Computed values

compound & symmetry & system & theory & remark & substitution energy [eV] \\
\hline
ZnAl₂Te₄ & P4̄2m, tetragonal & Ni_Al, site fraction 1/8 & r2SCAN & - & 2.14 \\
In₂Ga₃Sb₅ & F222, orthorhombic & Ge_Sb (next to 4 In and 2 Sb), site fraction 1/15 & PET-MAD-S 1.6 (machine-learned potential) & - & 0.38 \\
AuCu5Zn2 & Pbam & Pt substituting for Au, 1 in 4 & r2SCAN & - & -0.80 \\
stannite Cu₂ZnSnS₄ & - & Lu_Sn, site fraction 1/4 & PBEsol & - & -2.74 \\
YSeF & P2₁/m, monoclinic & I_Se (site 4 of 4), site fraction 1/16 & r2SCAN & - & 2.00 \\
cubic perovskite SrTiO₃ & - & Pd_Ti, site fraction 1/8 & WC & doubtful: it includes the strain energy of another functional's geometry & 8.98 \\
Mg3Zn3S2Te4 & P1 & Cu substituting for Mg (next to 2 S and 2 Te), 1 in 9 & HSE06 & - & 2.60 \\
L12 NbRu3 & Pm-3m & Au substituting for Ru, 1 in 24 & HSE06 & - & -0.07 \\